hybrid DFT (HSE06) gives hexagonal plutonium trichloride (P63/m, no. 176) (+3% (0001) biaxial strain) (remark: doubtful) a mean density of states in a window of roughly ±0.2 eV centred on EF of 0.703 states/eV per atom and a spin polarization P close to the Fermi level of 100 %.